Calculated properties

As measured, SiC (cubic, beta, F-43m) has a formation enthalpy of -65.3 kJ/mol (298.15 K). DFT (PBE) predicts that 8H-SiC (space group P63mc) (remark: doubtful: it includes the strain energy of another functional's geometry) has an enthalpy of formation of -0.2 eV per atom.